Calculated properties

LAK predicts that In2Al2P3As (R3m) (-3.6% biaxial strain in the (0001) plane) has a hole mass (harmonic mean over directions) of 0.309 m_e.